{"formula": "PdPt₂Co", "sg": "P4/mmm", "xc": "EAM (force field)", "Hill-averaged shear modulus GH [GPa]": 64.48, "modulus of elasticity (Hill average) [GPa]": 178.2, "elastic stiffness c11 [GPa]": 365.8, "elastic stiffness c12 [GPa]": 188.3, "elastic stiffness c13 [GPa]": 225.2, "elastic stiffness c33 [GPa]": 273.2}